According to PBEsol on r²SCAN+rVV10 geometries, a free-standing (100) film of 8 cation layers cut from rock salt (Fm-3m) AlN (2×2 cell, with 2 H2O taken up on each face per 32 Å² cell) (remark: not checked against measurements) has an energy of the crystal that it was cut from relative to the bulk wurtzite (P63mc) phase of 207.2 meV per cation.